Computed values

Compound, Space group, System, Functional, Result
TlNi3S3, P63/m, -, r²SCAN, volume 18.6 Å³/atom
orthorhombic LiCu2O2, #62, -, "a learned potential, on slabs that it relaxed and DFT didn't", "mean surface energy of the equilibrium shape, from slabs that a learned potential relaxed and DFT didn't 0.686 J/m²; share of the equilibrium shape on its main form of face, from slabs that a learned potential relaxed and DFT didn't 53 %; flatness of the equilibrium shape, from slabs that a learned potential relaxed and DFT didn't 1.79; elongation of the equilibrium shape, from slabs that a learned potential relaxed and DFT didn't 1; sphericity of the equilibrium shape, from slabs that a learned potential relaxed and DFT didn't 0.77"
orthorhombic Y2CoSn6, #65, (010) facet, RPBE, adsorption energy of H by RPBE -0.04 eV
rhombohedral UNbC2, #166, -, GGA-PBEsol, volume 12.5 Å³/atom
CaCu5-type ThIr5, -, -, r²SCAN, energy of formation -0.46 eV/atom
hexagonal W2Ir3B5, #187, -, r²SCAN, net moment 0.00 μB/atom
monoclinic La3B2N5, #14, (101) facet, r²SCAN, surface energy 1.18 J/m2
monoclinic HgCd2Te3, #9, -, HSE, calculated band gap 0.95 eV